First-principles data

Ti2FeIr2CuGa2 (space group P-4m2)
functional: MACE-MPA-0 (machine-learned potential)
elastic stiffness constant C44: 102.5 GPa
isotropic Poisson ratio (VRH): 0.355
polycrystalline longitudinal sound velocity: 4.885 km/s
transverse sound velocity vt of the polycrystalline aggregate: 2.318 km/s
Debye temperature (elastic): 323.3 K

HfNb2Al (space group No. 123)
functional: PET-OMAD-S (machine-learned potential)
elastic stiffness constant C44: 57.04 GPa
isotropic Poisson ratio (VRH): 0.318